* intermetallic NiAu3In2 (P-3m1, no. 164): SCAN+rVV10 density of states N(E) averaged over approximately EF ± 0.2 eV 0.323 states/eV per atom
* aluminum nitride (AlN), -0.75% biaxial strain parallel to (11-20): r²SCAN out-of-plane strain normal to (11-20) 0.469 %
* intermetallic Co2AgSn4 (R-3m, no. 166): r²SCAN unit-cell parameter a 4.170 Å, lattice parameter c 27.25 Å, calculated density 8.507 g/cm3, mean nearest-neighbor separation 2.618 Å
* CsKSeS (P3m1): r2SCAN50 calculated smallest direct gap 4.818 eV
* strontium tantalum sulfide (SrTa2S6) (P-31m, no. 162): MACE-MPA-0 (machine-learned potential) Hill shear modulus 15.31 GPa, Hill-averaged Young's modulus 41.16 GPa, stiffness matrix element C11 88.89 GPa, stiffness matrix element C12 39.98 GPa, stiffness matrix element C13 28.19 GPa, stiffness matrix element C33 49.00 GPa
* CdMgSSe (Cm, no. 8): B3PW91 calculated smallest direct gap 2.980 eV
* cesium mercury indium chloride (CsHgInCl6) (P312, no. 149): HSE06+BSE electron–hole binding energy of the lowest direct excitonic state 1.412 eV, lowest bright exciton energy 2.796 eV, n(589 nm) with excitonic effects 1.879
* intermetallic Hg5AuCu2 (I4/mmm, no. 139): r2SCAN+SOC (remark: doubtful: the cell and its end members may not have kept one structure) ΔH_mix relative to Au3Cu (Pm-3m) and Hg3Cu (Pm-3m) 6.844 meV per atom
* yttrium silver nickel germanide (YAgNiGe2) (I-4m2, no. 119): PET-OMat-S (machine-learned potential) lowest Γ-point phonon frequency excluding acoustic modes (imaginary reported as negative) 78.06 cm⁻¹
* La2CuGeAl6 (P4mm): PET-OMat-S (machine-learned potential) stiffness matrix element C44 29.94 GPa, Hill-averaged Poisson ratio 0.302, vL (polycrystal) 5.026 km s⁻¹, polycrystalline transverse sound velocity 2.675 km s⁻¹, ΘD (elastic) 326.1 K
* Cs3AgTe (P63/m), -0.5% uniaxial strain along [0001]: GGA-PBEsol (remark: doubtful) density of states N(E) averaged over approximately EF ± 0.2 eV 0.354 states/eV per atom
* Ba2CaAl2As4 (C2/m): GGA-PBEsol (remark: without LO-TO splitting) highest phonon wavenumber at q = 0 (without LO–TO splitting) 372 cm⁻¹
* CGaOSc (R-3m, no. 166): r²SCAN calculated smallest direct gap 1.640 eV
* magnesium oxide (MgO): DFT-LDA calculated bandgap 4.76 eV [experimental value: band gap = 7.6 eV]
* intermetallic Ni2AgZn (P4/mmm, no. 123), at 6 GPa: HISS volume per atom 12.3 A^3/atom
* BaLa2Ir (R3m): MACE-MPA-0 (machine-learned potential) bulk modulus K 22 GPa
* AgAsIn2S2 (I-4m2, no. 119), at 1 GPa: r2SCAN+rVV10 volume per atom 25.1 A^3/atom
* Ga2InN2Sb (Cm, no. 8): DFT-LDA formation energy from the elements -0.22 eV atom⁻¹
* intermetallic Zr2PtCuAl4 (Amm2, no. 38): optB86b-vdW (remark: doubtful: it includes the strain energy of another functional's geometry) formation energy from the elements -0.66 eV atom⁻¹
* sodium calcium zinc fluoride (Na2CaZnF6) (Fm-3m, no. 225): PET-MAD-S 1.6 (machine-learned potential) (remark: without LO-TO splitting) highest phonon wavenumber at q = 0 (without LO–TO splitting) 542 cm⁻¹
* As3Ga2In4Sb3 (P3m1, no. 156), [1-100] axis strained uniaxially by +0.5%: HSE calculated bandgap 0.00 eV
* Ga3SbSe4Te2 (Cm, no. 8): GGA-PBEsol calculated smallest direct gap 1.017 eV
* CdHgZn2Te4 (P-42m): CAM-B3LYP calculated smallest direct gap 3.520 eV
* hcp Ag, +4.5% shear, axes [0001] and [11-20]: GGA-PBEsol density of states N(E) averaged over approximately EF ± 0.2 eV 0.282 states/eV per atom, mean magnitude of the group velocity on the Fermi surface 13.13 10⁵ m/s, strain energy per atom 2.503 meV per atom, shearing stress 1.200 GPa